Relaxed structures from a DFT study of N on S's site at the S core of the 30° Shockley partial in ZnS (F-43m)

They can include metastable forms and reference structures, such as a clean host or a free molecule. Learned potentials proposed many of the starting structures, and made any amorphous part.

The defect in the dipole's cell (NS287Zn288, charge +1), relaxed in r2SCAN:
576
Lattice="20.4859 -18.6917 0.9476 19.2474 18.6917 -1.1336 0 0 15.2456" pbc="T T T"
Zn 12.669 9.672 -0.463
Zn 25.904 9.776 -0.53
S 12.693 12.031 -0.462
S 25.913 12.091 -0.488
S 21.55 5.835 -0.365
Zn 17.073 6.543 -0.364
Zn 23.729 6.642 -0.426
S 17.087 8.893 -0.4
S 23.716 8.963 -0.444
Zn 19.287 9.693 -0.396
S 19.311 12.032 -0.379
Zn 14.912 12.794 -0.392
Zn 21.513 12.835 -0.408
Zn 21.608 3.508 -0.279
S 21.552 15.168 -0.346
Zn 17.184 15.934 -0.308
S 24.023 -0.401 -0.075
Zn 19.637 0.387 -0.087
Zn 26.152 0.442 -0.107
S 22.009 -3.501 0.094
Zn 17.586 -2.744 0.105
Zn 24.201 -2.739 0.114
S 15.426 -3.551 0.179
S 28.752 -3.444 0.219
Zn 15.461 -5.861 0.259
Zn 28.738 -5.831 0.306
Zn 12.652 0.179 0.25
S 13.285 -6.68 0.37
Zn 30.993 -2.778 0.539
Zn 8.874 -5.814 0.553
S 8.876 -3.502 0.643
S 35.446 -3.549 0.623
Zn 11.038 -2.55 0.606
Zn 4.509 -2.716 0.731
S 37.782 -0.414 0.746
S 4.591 -0.382 0.833
S 31.183 -0.4 0.808
Zn 35.612 0.383 0.798
Zn 9.229 0.237 0.856
Zn 2.424 0.411 0.896
S 35.748 2.713 0.981
Zn 4.829 3.52 1.075
Zn 31.469 3.602 1.112
S 9.325 2.628 1.158
S 31.444 5.897 1.182
Zn 7.115 6.6 1.232
N 10.996 -0.62 1.272
Zn 29.255 0.628 1.316
S 29.253 2.873 1.346
Zn 11.549 3.389 1.442
S 11.555 5.753 1.405
Zn 27.016 6.69 1.354
S 13.774 8.89 1.449
S 27.008 8.994 1.366
Zn 24.804 12.853 1.424
S 18.23 5.813 1.547
S 24.848 5.86 1.477
Zn 13.765 6.532 1.487
Zn 20.422 6.602 1.537
S 20.407 8.933 1.508
Zn 15.981 9.672 1.501
Zn 22.6 9.73 1.466
S 16.007 12.02 1.514
S 22.607 12.056 1.491
Zn 18.216 12.81 1.53
S 16.108 2.688 1.599
S 22.732 2.719 1.636
Zn 18.294 3.48 1.627
Zn 24.882 3.545 1.555
S 18.263 15.151 1.592
Zn 20.473 15.958 1.568
S 20.741 -0.4 1.842
S 27.324 -0.383 1.829
Zn 16.379 0.374 1.807
Zn 22.901 0.397 1.819
S 14.266 -0.489 1.867
S 23.087 -15.947 2.016
S 18.703 -3.513 2.023
S 25.357 -3.486 2.041
Zn 20.883 -2.731 1.994
Zn 18.711 -15.174 2.053
S 18.762 -12.844 2.128
S 25.373 -12.829 2.105
Zn 20.969 -12.053 2.094
S 20.985 -9.717 2.122
Zn 23.191 -8.943 2.121
S 23.185 -6.599 2.093
Zn 18.754 -5.841 2.102
Zn 25.39 -5.842 2.127
Zn 14.347 -2.795 2.101
Zn 27.566 -2.752 2.088
Zn 14.411 -12.046 2.215
S 27.621 -9.734 2.184
Zn 16.589 -8.95 2.175
S 16.567 -6.63 2.168
S 29.851 -6.613 2.23
S 14.392 -9.738 2.261
Zn 29.837 -8.985 2.277
Zn 12.178 -5.963 2.286
S 12.22 -3.681 2.263
Zn 9.964 -8.941 2.392
S 9.955 -6.635 2.439
Zn 32.077 -5.888 2.386
S 32.115 -3.523 2.447
Zn 34.357 -2.774 2.532
Zn 7.751 -2.732 2.541
S 5.56 -3.518 2.63
S 7.783 -0.408 2.625
S 34.49 -0.424 2.695
Zn 32.359 0.428 2.737
Zn 38.882 0.391 2.664
S 1.323 -0.394 2.797
Zn 5.656 0.428 2.752
Zn 34.699 3.525 2.9
S 5.931 2.748 2.982
S 32.483 2.738 3.003
Zn 8.202 3.44 3.038
S 11.063 -0.572 3.067
S 8.221 5.798 3.138
Zn 30.346 6.679 3.104
S 28.138 5.928 3.248
S 10.455 8.911 3.249
Zn 28.116 3.641 3.266
Zn 10.444 6.543 3.294
Zn 12.669 9.671 3.346
Zn 25.903 9.771 3.282
S 12.693 12.03 3.348
S 25.908 12.087 3.317
S 12.776 2.648 3.384
S 14.907 5.796 3.408
S 21.55 5.834 3.446
Zn 17.107 6.576 3.448
Zn 23.729 6.64 3.386
S 17.098 8.917 3.412
S 23.715 8.961 3.366
Zn 19.298 9.705 3.416
S 19.313 12.041 3.433
Zn 14.912 12.794 3.42
Zn 21.515 12.839 3.404
S 26.004 2.748 3.467
Zn 14.967 3.453 3.486
Zn 21.608 3.508 3.532
S 21.547 15.171 3.467
Zn 17.183 15.934 3.506
S 19.434 2.713 3.55
S 24.024 -0.399 3.745
Zn 13.125 0.329 3.688
Zn 19.616 0.388 3.734
Zn 26.152 0.443 3.709
S 17.452 -0.405 3.757
Zn 21.995 -15.165 3.924
S 22.009 -3.5 3.916
Zn 17.591 -2.73 3.924
Zn 24.201 -2.738 3.931
S 19.782 -15.965 3.954
S 22.06 -12.829 3.997
Zn 17.682 -12.054 4.044
Zn 24.274 -12.053 4.008
S 24.301 -9.708 4.03
Zn 19.882 -8.943 4.032
S 19.864 -6.61 4.014
S 26.525 -6.591 4.044
Zn 22.06 -5.838 3.996
S 15.429 -3.539 4.027
S 28.753 -3.444 4.031
S 15.476 -12.846 4.116
S 17.681 -9.727 4.081
Zn 26.516 -8.951 4.08
Zn 15.458 -5.856 4.08
Zn 28.739 -5.831 4.118
Zn 11.081 -2.787 4.056
Zn 13.293 -8.971 4.183
S 13.279 -6.667 4.203
S 11.078 -9.709 4.284
Zn 8.865 -5.824 4.355
S 8.874 -3.505 4.408
S 35.446 -3.549 4.436
Zn 30.994 -2.778 4.351
Zn 4.5 -2.712 4.548
Zn 8.971 0.358 4.455
S 4.574 -0.379 4.648
S 31.183 -0.399 4.621
S 37.781 -0.414 4.567
Zn 35.612 0.383 4.614
Zn 2.411 0.413 4.716
S 35.748 2.713 4.797
S 9.355 2.632 4.942
Zn 4.827 3.525 4.885
Zn 31.469 3.607 4.926
S 31.444 5.903 4.996
Zn 7.117 6.596 5.034
Zn 29.256 0.63 5.13
S 29.254 2.876 5.16
S 11.562 5.744 5.213
Zn 27.018 6.694 5.165
S 27.012 9 5.177
Zn 24.812 12.869 5.232
Zn 11.608 3.366 5.253
S 24.85 5.861 5.29
Zn 13.768 6.542 5.302
S 13.776 8.899 5.261
S 20.413 8.938 5.32
Zn 15.984 9.679 5.314
Zn 22.606 9.737 5.278
S 16.01 12.026 5.327
S 22.615 12.064 5.3
Zn 18.219 12.814 5.343
S 16.114 2.704 5.418
S 22.729 2.72 5.449
Zn 18.302 3.484 5.445
Zn 24.88 3.546 5.368
S 18.239 5.819 5.36
Zn 20.429 6.607 5.351
S 18.267 15.154 5.406
Zn 20.478 15.959 5.386
S 27.326 -0.382 5.643
Zn 16.293 0.374 5.626
Zn 22.888 0.396 5.633
S 14.119 -0.405 5.672
S 20.723 -0.398 5.66
S 23.085 -15.945 5.825
S 18.69 -3.503 5.848
Zn 20.874 -2.729 5.812
Zn 18.709 -15.174 5.869
S 18.763 -12.843 5.943
S 25.373 -12.827 5.913
Zn 20.97 -12.052 5.91
S 20.987 -9.716 5.937
Zn 23.192 -8.942 5.935
S 23.187 -6.599 5.908
Zn 18.747 -5.833 5.92
Zn 25.391 -5.841 5.939
S 25.359 -3.486 5.855
Zn 27.567 -2.751 5.9
Zn 14.266 -2.731 5.889
Zn 14.409 -12.032 6.035
S 27.624 -9.737 5.99
Zn 16.586 -8.938 5.995
S 16.557 -6.616 5.995
S 29.853 -6.613 6.04
S 12.102 -3.531 6.026
S 14.388 -9.721 6.09
Zn 29.839 -8.984 6.088
Zn 12.155 -5.836 6.083
Zn 9.969 -8.923 6.199
S 9.956 -6.614 6.245
Zn 32.079 -5.888 6.197
S 32.117 -3.523 6.259
Zn 34.359 -2.774 6.345
Zn 7.798 -2.69 6.337
S 5.594 -3.501 6.428
S 7.865 -0.371 6.406
S 34.491 -0.424 6.509
Zn 5.714 0.411 6.538
Zn 32.361 0.431 6.55
Zn 38.89 0.39 6.483
S 1.333 -0.393 6.624
Zn 34.699 3.531 6.714
S 5.941 2.744 6.78
S 32.484 2.741 6.815
Zn 8.206 3.438 6.84
S 8.226 5.801 6.936
Zn 30.347 6.694 6.915
Zn 28.114 3.647 7.077
S 28.14 5.934 7.06
Zn 10.45 6.544 7.1
S 10.458 8.913 7.058
Zn 25.899 9.767 7.093
S 25.897 12.08 7.128
S 12.772 2.68 7.216
S 14.91 5.807 7.221
Zn 23.728 6.638 7.199
S 17.102 8.923 7.223
S 23.713 8.959 7.179
Zn 12.671 9.676 7.16
Zn 19.303 9.71 7.227
S 12.696 12.034 7.161
S 19.321 12.046 7.244
Zn 14.915 12.797 7.233
Zn 21.524 12.844 7.214
S 26.004 2.75 7.279
Zn 14.965 3.465 7.305
Zn 21.603 3.504 7.347
S 21.549 5.832 7.26
Zn 17.111 6.583 7.259
S 21.57 15.177 7.277
Zn 17.188 15.935 7.321
S 10.949 -0.523 7.435
S 19.428 2.712 7.369
Zn 19.575 0.383 7.543
Zn 26.147 0.444 7.52
S 17.395 -0.393 7.57
S 24.018 -0.4 7.555
Zn 13.002 0.362 7.613
Zn 21.999 -15.168 7.737
S 22.005 -3.5 7.729
Zn 17.543 -2.72 7.735
Zn 24.198 -2.739 7.743
S 19.786 -15.967 7.765
S 22.065 -12.831 7.809
Zn 24.278 -12.054 7.82
S 24.306 -9.709 7.841
Zn 19.883 -8.941 7.845
S 19.862 -6.608 7.827
Zn 22.059 -5.839 7.808
S 15.358 -3.492 7.823
S 28.755 -3.445 7.842
S 15.476 -12.839 7.93
Zn 17.683 -12.05 7.858
S 17.682 -9.723 7.895
Zn 26.52 -8.951 7.887
S 26.529 -6.591 7.853
Zn 15.429 -5.816 7.891
Zn 28.742 -5.832 7.929
Zn 13.276 -8.909 7.993
S 13.236 -6.592 8.011
Zn 11.026 -2.712 7.99
S 11.076 -9.692 8.095
Zn 8.851 -5.835 8.164
S 8.842 -3.529 8.222
S 35.45 -3.546 8.249
Zn 30.995 -2.777 8.162
Zn 4.531 -2.709 8.353
S 31.181 -0.398 8.431
S 37.788 -0.414 8.384
Zn 9.097 0.376 8.373
Zn 35.618 0.382 8.426
S 4.635 -0.373 8.461
Zn 2.457 0.407 8.529
S 35.753 2.712 8.605
Zn 4.839 3.519 8.688
Zn 31.47 3.615 8.736
S 9.321 2.7 8.774
S 31.444 5.911 8.806
Zn 7.121 6.603 8.834
Zn 29.256 0.634 8.938
S 29.255 2.88 8.969
S 11.561 5.767 9.029
Zn 27.017 6.696 8.978
S 27.011 9.001 8.989
Zn 24.815 12.872 9.048
Zn 11.574 3.393 9.071
S 24.849 5.86 9.102
Zn 13.769 6.548 9.117
S 13.779 8.905 9.075
S 20.413 8.938 9.132
Zn 15.988 9.682 9.127
Zn 22.606 9.739 9.09
S 16.015 12.029 9.139
S 22.617 12.066 9.114
S 16.103 2.706 9.237
Zn 24.877 3.544 9.18
S 18.235 5.819 9.173
Zn 20.426 6.606 9.164
Zn 18.226 12.816 9.155
S 18.28 15.157 9.218
Zn 20.495 15.96 9.196
S 22.725 2.717 9.263
Zn 18.292 3.484 9.263
Zn 22.873 0.393 9.44
S 20.704 -0.398 9.463
S 27.327 -0.382 9.451
Zn 16.273 0.376 9.48
S 23.097 -15.948 9.633
S 18.667 -3.499 9.647
Zn 20.856 -2.729 9.618
S 14.097 -0.39 9.567
Zn 18.716 -15.177 9.68
S 25.38 -12.83 9.722
Zn 20.976 -12.056 9.721
S 20.992 -9.72 9.745
Zn 23.197 -8.946 9.746
S 23.191 -6.602 9.716
Zn 18.735 -5.828 9.726
Zn 25.394 -5.844 9.749
S 25.361 -3.488 9.663
Zn 27.569 -2.751 9.71
Zn 14.24 -2.711 9.738
S 18.768 -12.846 9.751
Zn 14.404 -12.009 9.841
S 27.625 -9.731 9.798
Zn 16.579 -8.922 9.8
S 16.54 -6.599 9.794
S 14.376 -9.694 9.89
Zn 29.843 -8.985 9.9
S 29.854 -6.613 9.852
Zn 12.133 -5.798 9.935
S 12.064 -3.485 9.938
Zn 9.966 -8.918 10.015
Zn 32.08 -5.887 10.01
S 9.946 -6.61 10.061
S 32.117 -3.522 10.07
S 5.603 -3.496 10.248
Zn 34.358 -2.773 10.156
Zn 7.816 -2.709 10.161
S 7.939 -0.378 10.262
S 34.489 -0.424 10.318
Zn 38.912 0.388 10.294
S 1.362 -0.392 10.435
Zn 5.767 0.41 10.368
Zn 32.358 0.431 10.358
Zn 34.7 3.528 10.518
S 5.939 2.746 10.594
S 32.484 2.741 10.622
Zn 8.18 3.493 10.656
Zn 30.347 6.697 10.727
S 8.217 5.841 10.754
Zn 28.115 3.648 10.887
S 28.141 5.935 10.872
Zn 10.451 6.548 10.923
S 10.459 8.917 10.874
Zn 25.898 9.767 10.906
S 25.896 12.08 10.945
S 12.734 2.656 11.028
S 14.9 5.793 11.035
Zn 23.724 6.637 11.011
S 17.099 8.916 11.035
S 23.711 8.958 10.991
Zn 12.673 9.674 10.975
Zn 19.3 9.707 11.039
S 12.696 12.033 10.973
Zn 14.915 12.795 11.045
Zn 21.526 12.845 11.028
S 26.005 2.75 11.089
Zn 14.931 3.445 11.12
S 21.545 5.83 11.073
Zn 17.1 6.573 11.072
S 19.323 12.044 11.057
S 21.579 15.179 11.092
Zn 17.188 15.934 11.127
S 19.422 2.709 11.183
Zn 21.597 3.502 11.16
Zn 26.149 0.444 11.325
S 17.394 -0.397 11.403
S 24.021 -0.402 11.355
Zn 19.571 0.38 11.358
Zn 22.012 -15.173 11.549
S 22.006 -3.503 11.526
Zn 17.535 -2.723 11.549
Zn 24.198 -2.74 11.548
Zn 12.979 0.336 11.503
S 19.796 -15.968 11.577
S 22.07 -12.835 11.621
Zn 24.286 -12.06 11.632
Zn 19.884 -8.944 11.649
S 19.864 -6.612 11.623
Zn 22.06 -5.841 11.613
S 15.352 -3.493 11.649
S 15.478 -12.842 11.725
Zn 17.684 -12.053 11.661
S 17.684 -9.727 11.69
S 24.308 -9.714 11.653
Zn 26.522 -8.956 11.701
S 26.529 -6.595 11.666
Zn 15.424 -5.813 11.706
Zn 28.741 -5.832 11.74
S 28.754 -3.445 11.653
Zn 13.272 -8.897 11.806
S 13.228 -6.58 11.842
S 11.075 -9.69 11.909
Zn 11.032 -2.718 11.93
Zn 8.851 -5.838 11.987
Zn 30.994 -2.778 11.973
S 8.845 -3.534 12.057
S 35.45 -3.548 12.058
Zn 4.542 -2.704 12.174
S 31.181 -0.398 12.241
S 37.785 -0.415 12.183
Zn 9.011 0.404 12.212
Zn 35.616 0.383 12.232
S 11.054 -0.498 12.337
S 4.681 -0.369 12.294
Zn 2.49 0.402 12.345
S 35.752 2.713 12.413
Zn 4.845 3.511 12.512
Zn 31.468 3.607 12.545
S 9.27 2.723 12.58
S 31.443 5.902 12.614
Zn 29.254 0.63 12.747
Zn 7.12 6.6 12.667
S 29.253 2.875 12.779
S 11.551 5.736 12.846
Zn 27.018 6.697 12.789
S 27.013 9.002 12.801
Zn 11.534 3.344 12.892
S 24.85 5.862 12.912
Zn 13.756 6.526 12.933
S 13.774 8.887 12.888
S 20.408 8.934 12.944
Zn 15.981 9.671 12.939
Zn 22.602 9.737 12.902
S 22.618 12.065 12.928
Zn 24.817 12.872 12.864
S 16.085 2.684 13.048
Zn 24.881 3.547 12.989
S 18.226 5.809 12.985
Zn 20.417 6.601 12.975
S 16.01 12.02 12.95
Zn 18.219 12.81 12.965
S 18.27 15.151 13.026
Zn 20.482 15.957 13.001
S 22.732 2.719 13.07
Zn 18.271 3.472 13.075
Zn 22.895 0.395 13.245
S 20.734 -0.403 13.259
S 27.324 -0.383 13.26
Zn 16.257 0.348 13.325
S 23.103 -15.952 13.45
S 18.691 -3.513 13.44
Zn 20.872 -2.733 13.421
Zn 18.715 -15.176 13.487
S 25.381 -12.836 13.539
Zn 20.974 -12.055 13.528
S 23.187 -6.602 13.525
Zn 18.748 -5.84 13.527
S 25.358 -3.488 13.472
Zn 27.567 -2.752 13.52
S 14.101 -0.393 13.507
S 18.766 -12.845 13.559
Zn 14.409 -12.037 13.641
S 20.989 -9.719 13.553
S 27.624 -9.733 13.618
Zn 16.588 -8.944 13.601
Zn 23.195 -8.945 13.554
S 16.56 -6.625 13.584
Zn 25.392 -5.844 13.559
Zn 14.244 -2.695 13.572
S 14.389 -9.727 13.676
Zn 29.839 -8.982 13.712
S 29.852 -6.611 13.664
Zn 9.97 -8.918 13.831
Zn 32.078 -5.887 13.821
Zn 12.143 -5.793 13.793
S 9.954 -6.611 13.881
S 12.081 -3.492 13.878
S 32.116 -3.522 13.881
Zn 34.358 -2.773 13.966
Zn 7.822 -2.7 13.991
S 5.609 -3.496 14.07
S 34.489 -0.424 14.126
Zn 38.896 0.391 14.094
S 1.34 -0.394 14.224
S 7.973 -0.38 14.176
Zn 5.796 0.401 14.238
Zn 32.358 0.428 14.169
Zn 34.699 3.524 14.329
S 5.939 2.74 14.424
S 32.483 2.738 14.434
Zn 8.191 3.453 14.512
Zn 30.345 6.678 14.537
S 8.217 5.813 14.583
Zn 28.115 3.641 14.698
S 28.138 5.928 14.682
Zn 10.443 6.546 14.725
S 10.455 8.914 14.683
S 14.875 5.733 14.845
S 12.661 2.525 14.854
S 26.005 2.747 14.9
Zn 14.87 3.36 14.924
S 19.436 2.711 14.985
S 17.488 -0.42 15.181
S 19.789 -15.966 15.387
Zn 22.004 -15.17 15.356
S 22.064 -12.832 15.431
Zn 24.279 -12.056 15.442
S 19.864 -6.612 15.437
Zn 22.06 -5.84 15.425
S 15.476 -12.847 15.539
Zn 17.682 -12.056 15.472
S 17.682 -9.73 15.504
S 24.303 -9.711 15.465
Zn 26.518 -8.952 15.515
Zn 19.882 -8.945 15.461
S 26.526 -6.592 15.478
Zn 13.293 -8.98 15.599
S 11.077 -9.71 15.718
